Relaxed structures from a DFT study of interstitial H near the interface of amorphous Al2O3 on β-Ga2O3(-201)

They can include metastable forms and reference structures, such as a clean host or a free molecule. Learned potentials proposed many of the starting structures, and made any amorphous part.

A periodic cell (Al96Ga120HO324, charge -1), relaxed in HSE06:
541
Lattice="10.9108 10.5813 0 -10.2616 10.5813 0 0 0 25.3893" pbc="T T T"
Al 0.459 9.939 0.024
Al 0.788 20.517 0.021
Ga -4.618 8.686 0.114
Ga 5.967 8.688 0.112
Ga 3.671 6.661 0.218
Ga 3.999 17.239 0.215
Ga -0.713 2.252 0.349
Ga -0.393 12.838 0.348
Ga 1.683 4.237 0.437
Ga -2.433 10.733 0.416
Ga 8.158 10.73 0.418
Ga 2.009 14.816 0.442
O 3.372 4.857 0.812
O -5.139 6.944 0.762
O 5.444 6.945 0.766
O 3.698 15.435 0.805
O -2.979 9.082 1.015
O 7.61 9.076 1.012
O 0.987 2.666 1.065
O 0.4 5.519 1.058
O -5.821 9.957 1.097
O 4.761 9.955 1.096
O 1.303 13.248 1.067
O 6.527 14.6 1.149
O 0.722 16.097 1.062
O -2.194 6.137 1.156
O 9.921 11.046 1.165
O -0.673 11.053 1.169
O 6.974 12.018 1.247
O -6.378 12.491 1.237
O 4.203 12.49 1.23
O -4.06 14.601 1.158
O -1.87 16.716 1.163
O 2.607 7.697 1.284
O -0.1 8.501 1.307
O -8.736 10.422 1.309
O 1.84 10.43 1.312
O -3.612 12.021 1.258
O 2.939 18.27 1.29
O 0.231 19.071 1.306
O -1.778 3.39 1.397
O -1.454 13.97 1.41
Ga -4.134 5.89 2.01
Ga -3.815 16.472 2.013
Ga -5.926 14.347 2.082
Ga 4.661 14.343 2.077
Ga 1.035 7.196 2.247
Ga -1.899 8.033 2.176
Ga -7.368 9.277 2.161
Ga 3.211 9.282 2.16
Ga -8.186 12.183 2.224
Ga 2.393 12.185 2.224
Ga 1.363 17.768 2.248
Ga -1.573 18.607 2.176
Ga -5.194 11.376 2.418
Ga 5.386 11.382 2.415
Ga -1.217 4.953 2.475
Ga -2.996 13.485 2.481
Ga 7.587 13.489 2.474
Ga -0.887 15.528 2.481
Ga 0.253 10.114 2.623
Ga 0.587 20.684 2.619
O 2.755 3.219 3.144
O 4.928 5.32 3.111
O -3.472 7.376 3.127
O 7.11 7.369 3.133
O 3.07 13.8 3.133
O 5.252 15.903 3.096
O -0.693 6.727 3.247
O -2.928 4.645 3.345
O -6.945 10.97 3.293
O 3.629 10.969 3.286
O -4.76 13.111 3.333
O 5.822 13.111 3.319
O -0.371 17.296 3.257
O 2.074 6.032 3.419
O -6.29 8.191 3.408
O 4.287 8.187 3.407
O 1.479 8.838 3.406
O -1.335 9.458 3.445
O 9.255 9.451 3.427
O -2.601 15.221 3.36
O 2.395 16.604 3.42
O 1.812 19.41 3.408
O 0.625 1.076 3.461
O -0.062 3.923 3.54
O -4.128 10.255 3.502
O 6.46 10.252 3.483
O 0.941 11.664 3.478
O -1.938 12.349 3.598
O 8.651 12.345 3.57
O 0.261 14.507 3.563
Ga 4.103 17.084 3.936
Ga 3.779 6.502 3.96
Ga -4.595 8.534 4.027
Ga 5.983 8.542 4.005
Ga -0.579 2.261 4.129
Ga 1.652 4.362 4.059
Ga 8.121 10.685 4.137
Ga 1.985 14.935 4.082
Ga -2.472 10.687 4.161
Ga -0.257 12.849 4.155
Ga -0.833 6.895 5.125
Ga 3.51 11.106 5.15
Ga -0.505 17.454 5.134
Ga -3.03 4.782 5.208
Ga -7.057 11.102 5.155
Ga -4.881 13.232 5.197
Ga 5.692 13.235 5.193
Ga -2.703 15.348 5.213
Ga 1.382 8.956 5.251
Ga 1.714 19.528 5.253
O -1.309 5.211 5.669
O 0.855 7.278 5.722
O -7.509 9.431 5.736
O 3.071 9.43 5.73
O -5.356 11.542 5.705
O 5.218 11.531 5.662
O -3.183 13.66 5.746
O 7.395 13.671 5.715
O -0.997 15.779 5.717
O 1.177 17.851 5.728
O 3.979 17.203 5.84
O 1.5 4.487 5.922
O -4.184 6.017 5.864
O 3.669 6.606 5.862
O -4.711 8.729 5.899
O 5.866 8.705 5.886
O -6.032 14.423 5.949
O 4.496 14.434 5.857
O 1.802 15.059 5.937
O -0.69 2.361 5.965
O -1.972 8.045 5.975
O 0.218 10.158 6.008
O -2.563 10.836 6
O 8.039 10.816 5.966
O -8.183 12.292 5.968
O 2.4 12.293 5.992
O -0.385 12.961 6.001
O -3.85 16.539 5.955
O -1.647 18.623 5.951
O 0.547 20.733 5.994
Ga 5.145 15.998 6.84
Ga -0.283 4.156 6.948
Ga 4.849 5.388 6.949
Ga 4.092 8.363 6.947
Ga 6.247 10.478 6.939
Ga 0.505 1.139 6.978
Ga 2.68 3.254 6.976
Ga 1.892 6.244 6.962
Ga -3.534 7.461 6.987
Ga 7.054 7.493 6.96
Ga -6.486 8.377 6.953
Ga -1.35 9.578 7.006
Ga 9.231 9.591 6.979
Ga -4.324 10.476 6.97
Ga 0.842 11.715 7.005
Ga -2.149 12.604 7.016
Ga 8.431 12.615 7.007
Ga 3.036 13.837 7.002
Ga 0.035 14.719 6.985
Ga 2.2 16.815 6.97
O -1.812 3.606 7.893
O 2.516 7.795 7.942
O 6.843 11.993 7.894
O 2.837 18.378 7.936
O 0.935 2.906 7.986
O 3.103 5.035 7.987
O 0.343 5.674 7.981
O 5.27 7.132 7.976
O -5.316 7.182 7.963
O -3.123 9.229 8
O 7.457 9.218 7.983
O -5.878 9.924 7.968
O 4.706 9.903 7.956
O -0.943 11.358 8.014
O 9.64 11.364 8.014
O -3.716 12.03 7.995
O 1.245 13.481 8.004
O -1.534 14.156 8.003
O 3.376 15.617 7.975
O 0.643 16.251 7.995
O 6.092 15.031 8.079
O -2.542 6.347 8.238
O -0.323 8.503 8.236
O -8.717 10.65 8.215
O 1.891 10.655 8.233
O -6.533 12.783 8.213
O 4.129 12.813 8.229
O -4.367 14.902 8.213
O -2.186 17.004 8.22
O 0.007 19.105 8.217
Ga -3.094 4.624 8.825
Ga -0.854 6.816 8.791
Ga 1.376 8.971 8.774
Ga -7.028 11.104 8.765
Ga 3.602 11.137 8.76
Ga -4.852 13.228 8.791
Ga 5.872 13.313 8.815
Ga -2.684 15.341 8.804
Ga -0.498 17.44 8.796
Ga 1.701 19.551 8.772
H 7.416 13.68 9.385
Ga 0.793 3.046 9.845
Ga -5.401 7.238 9.831
Ga 5.178 7.251 9.847
Ga 7.349 9.362 9.846
Ga 3.321 15.721 9.847
Ga 2.986 5.149 9.861
Ga -3.234 9.359 9.861
Ga -1.062 11.488 9.87
Ga 9.55 11.463 9.878
Ga 1.119 13.622 9.861
O 0.339 1.351 10.395
O 2.496 3.467 10.402
O 4.68 5.582 10.428
O -3.729 7.694 10.436
O 6.866 7.682 10.421
O -1.546 9.808 10.421
O 9.047 9.777 10.403
O 0.632 11.938 10.412
O 2.808 14.056 10.417
O 5.004 16.162 10.44
O -0.362 4.225 10.647
O -6.568 8.425 10.624
O 4.018 8.429 10.634
O 1.264 9.085 10.635
O -4.391 10.569 10.621
O 6.202 10.564 10.628
O -7.128 11.216 10.628
O 3.45 11.206 10.627
O -2.218 12.687 10.644
O -0.043 14.811 10.641
O 1.588 19.666 10.633
O 1.84 6.33 10.679
O -0.904 6.987 10.664
O -4.959 13.35 10.655
O 5.566 13.335 10.732
O -2.785 15.468 10.672
O 2.166 16.908 10.672
O -0.589 17.562 10.663
O -3.093 4.948 10.753
O 8.468 12.584 10.832
Ga -5.939 9.975 11.617
Ga 4.647 9.985 11.631
Ga -8.904 10.864 11.635
Ga 1.689 10.856 11.621
Ga -1.915 3.666 11.691
Ga 0.259 5.76 11.691
Ga -2.703 6.622 11.723
Ga 2.461 7.87 11.665
Ga -0.498 8.725 11.661
Ga -3.778 12.106 11.651
Ga 6.796 12.104 11.68
Ga -6.725 12.992 11.664
Ga 3.865 12.998 11.675
Ga -1.592 14.235 11.662
Ga -4.558 15.109 11.707
Ga 6.027 15.108 11.741
Ga 0.59 16.34 11.678
Ga -2.368 17.21 11.711
Ga 2.787 18.449 11.653
Ga -0.176 19.315 11.673
O 0.12 10.286 12.619
O -8.27 12.395 12.641
O 2.308 12.392 12.633
O 0.427 20.889 12.611
O -4.276 6.078 12.743
O -2.063 8.177 12.661
O -7.713 9.615 12.667
O 2.876 9.605 12.674
O 5.048 11.728 12.746
O -5.525 11.759 12.718
O -3.33 13.88 12.741
O -6.131 14.543 12.659
O 4.441 14.554 12.697
O -3.939 16.648 12.7
O -1.738 18.752 12.665
O -1.442 5.425 12.805
O 0.689 7.539 12.792
O -4.913 8.923 12.85
O 5.68 8.906 12.848
O -2.742 11.029 12.848
O -0.55 13.16 12.843
O 7.251 13.882 12.775
O -1.144 15.996 12.775
O 1.003 18.125 12.787
O -0.862 2.614 12.896
O 1.308 4.682 12.864
O 7.815 11.02 12.899
O 1.61 15.267 12.871
O 3.466 6.846 12.961
O 3.772 17.442 12.971
Ga -1.04 11.477 13.347
Ga 9.521 11.507 13.332
Ga 0.839 3.007 13.409
Ga 7.363 9.337 13.43
Ga -3.222 9.351 13.414
Ga 1.147 13.58 13.389
Ga 2.973 5.151 13.46
Ga -5.438 7.282 13.477
Ga 5.163 7.268 13.469
Ga 3.28 15.743 13.467
Al -7.793 9.736 14.434
Al 2.794 9.726 14.439
Al -5.589 11.791 14.519
Al 4.993 11.782 14.539
Al -3.369 13.959 14.536
Al -1.439 5.492 14.616
Al 0.562 7.64 14.601
Al 7.207 13.963 14.562
Al -1.116 16.074 14.595
Al 0.884 18.228 14.599
O -6.14 10.156 14.947
O 4.445 10.144 14.962
O -3.962 12.339 15.004
O 6.613 12.344 15.033
O -2.048 3.88 15.11
O 0.196 5.976 15.132
O -8.963 10.828 15.148
O -1.712 14.455 15.079
O 0.515 16.562 15.122
O 0.757 2.92 15.24
O 2.162 8.234 15.165
O 1.621 10.816 15.151
O -1.174 11.557 15.187
O 9.412 11.566 15.187
O 1.06 13.478 15.218
O -4.587 15.105 15.217
O 5.987 15.111 15.236
O 2.484 18.826 15.161
O 2.888 5.04 15.269
O -2.566 6.676 15.335
O -5.246 7.378 15.324
O 5.346 7.366 15.316
O -3.319 9.49 15.258
O 7.266 9.477 15.272
O 3.196 15.625 15.277
O -2.24 17.253 15.322
O -0.598 8.753 15.406
O -6.726 12.886 15.368
O 3.849 12.884 15.377
O -0.274 19.339 15.402
Al -4.15 6.071 15.925
Al -3.818 16.647 15.921
Al -8.398 12.292 16.014
Al 2.179 12.284 16.011
Al 7.64 11.249 16.114
Al -2.948 11.252 16.111
Al -6.195 14.477 16.108
Al 4.382 14.478 16.113
Al -0.939 2.727 16.218
Al 5.567 9.045 16.174
Al -5.018 9.056 16.168
Al -0.084 10.352 16.172
Al 10.501 10.36 16.167
Al -0.612 13.309 16.208
Al -2.126 8.293 16.429
Al 8.461 8.299 16.431
Al 1.369 5.154 16.451
Al 1.693 15.747 16.454
Al 2.337 8.31 16.967
Al 2.662 18.901 16.961
O 0.109 1.371 17.126
O -4.618 10.706 17.062
O 5.968 10.695 17.073
O 0.435 11.95 17.125
O -2.283 12.837 17.065
O 8.304 12.826 17.086
O -0.096 4.172 17.194
O -1.865 10.206 17.238
O 8.724 10.201 17.238
O 0.233 14.752 17.184
O -3.832 8.084 17.344
O 6.753 8.071 17.347
O -6.639 9.049 17.26
O 3.947 9.036 17.267
O 2.665 4.185 17.437
O -3.664 5.254 17.404
O 1.508 6.783 17.355
O 2.986 14.773 17.446
O -3.332 15.829 17.396
O 1.831 17.374 17.35
O 1.036 9.453 17.458
O 2.926 11.604 17.549
O 1.362 20.041 17.454
O -7.658 11.612 17.551
O -1.277 7.194 17.713
O -5.163 14.101 17.675
O 5.419 14.098 17.682
O -0.951 17.775 17.71
Al -6.169 10.718 17.913
Al 4.414 10.71 17.916
Al -3.283 13.986 18.083
Al 7.298 13.985 18.091
Al -9.187 11.006 18.284
Al 1.4 11.002 18.285
Al -2.384 5.949 18.364
Al -2.057 16.531 18.361
Al 3.818 4.12 18.733
Al 0.327 7.42 18.692
Al 4.142 14.702 18.738
Al 0.652 18.004 18.691
Al -2.47 11.12 18.814
Al 8.117 11.127 18.811
Al -0.373 4.109 18.92
Al -0.043 14.69 18.913
O -2.124 4.261 18.98
O -1.794 14.842 18.973
Al -3.957 8.275 19.114
Al 6.631 8.274 19.115
O -3.635 12.499 19.166
O 6.946 12.499 19.175
O 0.113 5.748 19.561
O 2.107 7.908 19.632
O 0.44 16.329 19.558
O 2.431 18.49 19.631
O 4.174 5.565 19.671
O -3.108 6.809 19.725
O -5.662 8.344 19.712
O 4.926 8.342 19.715
O -3.04 9.635 19.706
O 7.548 9.636 19.703
O -5.896 11.026 19.663
O 4.685 11.024 19.665
O 4.497 16.147 19.676
O -2.782 17.388 19.724
O 0.455 2.878 19.865
O -0.282 8.585 19.924
O -1.125 11.268 19.892
O 9.461 11.269 19.892
O 0.779 13.459 19.863
O 0.042 19.168 19.922
O -9.102 10.759 19.954
O 1.483 10.758 19.956
O -6.78 13.524 20.005
O 3.804 13.523 20.009
Al 3.611 7.18 20.12
Al 3.934 17.763 20.122
Al -5.046 12.648 20.277
Al 5.534 12.647 20.279
Al 1.932 3.069 20.821
Al 1.23 9.106 20.844
Al -6.175 9.716 20.792
Al 4.411 9.713 20.795
Al 2.254 13.65 20.822
Al 1.554 19.69 20.843
Al -0.067 1.276 20.903
Al -1.529 9.607 20.864
Al 9.057 9.609 20.861
Al 0.257 11.857 20.903
O -4.456 14.299 20.975
O 6.126 14.3 20.977
Al 5.026 5.298 21.345
Al 0.319 5.819 21.308
Al 5.349 15.881 21.349
Al 0.644 16.399 21.305
Al -2.603 6.496 21.396
Al -2.277 17.077 21.395
O 1.66 4.659 21.67
O 1.983 15.239 21.672
O -1.353 5.235 21.837
O -6.494 6.867 21.804
O 4.092 6.864 21.802
O -7.673 9.429 21.763
O 2.913 9.427 21.765
O -1.028 15.816 21.837
O -1.941 8.03 21.921
O 0.01 10.241 21.917
O -1.616 18.611 21.919
O 0.335 20.822 21.915
O 1.565 1.827 21.956
O 0.9 7.317 22.004
O -4.859 12.055 21.972
O 5.725 12.054 21.973
O 1.885 12.408 21.957
O 1.224 17.897 22.002
O -4.181 6.241 22.078
O 6.406 6.24 22.076
O -5.047 9.323 22.081
O 5.54 9.32 22.081
O -1.097 2.207 22.239
O -0.776 12.789 22.24
O -2.444 10.54 22.325
O 8.143 10.54 22.325
Al -4.103 10.649 22.747
Al 6.482 10.649 22.746
O 4.284 4.408 22.768
Al -5.104 7.65 22.822
Al 5.482 7.648 22.821
Al -4.66 13.714 22.763
Al 5.927 13.713 22.763
O 4.608 14.991 22.771
Al -1.702 3.732 22.901
Al -1.38 14.314 22.902
Al 2.643 4.761 23.168
Al -1.001 11.225 23.214
Al 9.586 11.224 23.214
Al 2.966 15.34 23.171
O -3.398 3.691 23.492
O -3.077 14.276 23.494
Al -7.483 9.411 23.553
Al 3.102 9.411 23.555
Al 1.732 1.721 23.678
Al 0.975 7.371 23.734
Al -1.961 8.299 23.666
Al 2.053 12.301 23.679
Al 1.299 17.95 23.732
Al -1.638 18.879 23.665
O -3.67 7.974 23.98
O 6.915 7.969 23.981
O 2.052 3.41 24.145
O -7.211 11.114 24.099
O 3.372 11.114 24.099
O 2.372 13.99 24.147
O 2.196 6.136 24.21
O -0.725 7.044 24.238
O -6.319 8.164 24.181
O 4.266 8.162 24.181
O 2.519 16.717 24.209
O -0.401 17.622 24.237
O 1.525 8.951 24.26
O 1.852 19.53 24.257
O 0.236 1.024 24.355
O -0.841 4.153 24.402
O -1.171 9.728 24.399
O 9.419 9.724 24.397
O 0.556 11.607 24.356
O -4.995 12.995 24.407
O 5.593 12.992 24.404
O -0.524 14.732 24.409
O -4.394 10.5 24.498
O 6.188 10.495 24.496
O 8.586 12.246 24.675
O -2.005 12.252 24.679
Al -5.775 11.548 25.147
Al 4.811 11.548 25.144
Al 7.14 13.451 25.149
Al -3.449 13.455 25.151
Al -1.004 5.658 25.294
Al -0.68 16.24 25.298
